Within LAK, a (110)-oriented film of aluminum arsenide (roughly 8 angstroms thick) is found to have a theoretical min. direct gap of 2.302 eV.
Within LDA, the Cd2 S1 Se1 (100) surface [P4/nmm] (film thickness 8.0 Å) is found to have an electron affinity χ of 4.94 eV.
TiGe2O6 [C2] was studied in PBE, where its ΔH_f equals -2.09 eV atom⁻¹.
Within PBEsol, the zinc blende cadmium selenide (110) surface (film thickness 12.9 Å) is found to have an electron affinity χ of 4.56 eV. Measurements on CdSe (P63mc) find an electron affinity of 4.95 eV (approximate value).